| formula | symmetry | functional | result |
|---|---|---|---|
| orthorhombic Pd3NiGe2 | Ibam | DFT (r2SCAN) | unscreened plasma frequency 3.07 eV; root-mean-square Fermi velocity 5.73 ×10⁵ m/s; λ × ρ0 31.9 ×10⁻¹⁶ Ω m²; minimum plasma energy ħω_p 2.89 eV; largest principal plasma frequency 3.23 eV; best-axis ρλ 28.4 ×10⁻¹⁶ Ω m² |
| Ni20Zn3B6 | Fm-3m | DFT (r2SCAN) | mean Bader charge on nickel atoms 0.02 e; mean Bader charge on zinc atoms 0.46 e; mean Bader charge on boron atoms -0.30 e |
| tetragonal Al10Cr2Ca | P4/nmm | DFT (r2SCAN) | Vzz at the Cr nucleus -0.63 ×10²¹ V/m²; ηQ(Cr) 0.53; Cr quadrupolar coupling constant CQ (absolute value) 2.30 MHz; highest NQR transition frequency for Cr 1.20 MHz |
| tetragonal Fe2CdF6 | P4_2/mnm | r2SCAN+U | hole effective mass mh* in the (001) plane 45 m_0; hole eff. mass (c direction) 13 m_0 |
| tetragonal Al2AuHf2 | P4/mbm | DFT (r2SCAN) | DOS at the Fermi level 0.24 per eV per atom |
| cubic Sn2Sc6O | Fm-3m | DFT (r2SCAN) | DOS at EF with SOC 0.52 per eV per atom |
| orthorhombic Au3RuNb12 | Pmmm | DFT (r2SCAN) | absorption cross section per unit volume of a small sphere in water from 400 to 700 nm 10 μm²/μm³; absorption cross section per unit volume of a small sphere in water from 700 to 1350 nm 3.0 μm²/μm³ |
| tetragonal Pt3VCa2Si4 | P-4m2 | DFT (r2SCAN) | shear modulus G 47.3 GPa; Young's modulus of elasticity 126 GPa; Poisson ratio 0.34; density 7.86 g/cm^3; bulk modulus B 127 GPa; AU 0.23 |
| monoclinic In11AgSr | C2/m | DFT (r2SCAN) | reflectivity at 450 nm 83 %; reflectivity at 550 nm 82 %; reflectivity at 633 nm 82 %; reflectivity at 650 nm 82 % |
| triclinic MnV3Sb2P6O24 | P1 | r2SCAN+U | bulk modulus K 55 GPa |
| tetragonal Pd3NiY2Ge4 | P-4m2 | DFT (r2SCAN) | Fermi-level DOS projected onto Y 4d orbitals (per eV per Y atom) 0.76; Fermi-level DOS projected onto Ni 3d orbitals (per eV per Ni atom) 0.93; Fermi-level DOS projected onto Pd 4d orbitals (per eV per Pd atom) 0.27; Fermi-level DOS projected onto Ge 4s orbitals (per eV per Ge atom) 0.063; Fermi-level DOS projected onto Ge 4p orbitals (per eV per Ge atom) 0.41 |
| LaFeC2 | Amm2 | DFT (r2SCAN) | max. atomic-sphere spin moment ms 1.98 Bohr magnetons |
| tetragonal BiAu2Ag | P4/mmm | DFT (r2SCAN) | closest Au–Au contact distance 2.81 Å; distance between the nearest silver and gold atoms 2.93 Å; distance between the nearest gold and bismuth atoms 3.08 Å |
| trigonal Pd12La2P7 | P-3 | DFT (r2SCAN) | distance between the nearest palladium and phosphorus atoms 2.34 Å; distance between the nearest lanthanum and phosphorus atoms 3.12 Å |
| hexagonal Ta7GdO19 | P-6c2 | DFT (r2SCAN) | unsigned on-site spin magnetic moment (Gd, w/ SOC) 6.87 Bohr magnetons; net spin magnetisation including spin-orbit coupling 6.97 μB per formula unit |
| monoclinic UNaS3 | P2_1/m | r2SCAN+rVV10 | average QTAIM atomic volume of Na 9.6 Å^3; average QTAIM atomic volume of U 18.8 Å^3; average QTAIM atomic volume of S 33.7 Å^3 |